Computed values

The complex formed by H in an interstitial position and a Cl-on-C substitution (H_i–Cl_C) in 4H-silicon carbide (4H polytype, charge 0, Cs symmetry, local vibrational mode: the 3rd highest of 3, a bend or wag of H across its bond to Si) was studied in r2SCAN, where its kinetic energy distribution (KED) fraction for the H atom in the defect equals 0.94 and its angle between the c axis and the displacement of the defect H atom equals 90 degrees.